Simulation summary

When PbSi4C3Ge2 [R3m] is calculated with LDA, the near-Fermi-level density of states (DOS, window half-width ≈ 0.2 eV) is 0.164 states/eV per atom.